Calculated properties

At the DFT (r2SCAN) level, CaCuGe₂ (calcium copper germanide) (space group Cmcm) shows an average imaginary part of the interband relative permittivity (800–2500 nm) of 20.
According to r2SCAN+rVV10, ordered CaI₀.₅Br₁.₅ (space group P-3m1) has a Vzz at the I nucleus of 1.13 ×10²¹ V/m², an I-site field-gradient asymmetry parameter of 0.00, a modulus of the iodine nuclear quadrupole coupling e²Qq/h of 18.8 MHz, a highest NQR transition frequency for I of 5.64 MHz, a Vzz at the Br nucleus of -3.08 ×10²¹ V/m² and a Br-site field-gradient asymmetry parameter of 0.49.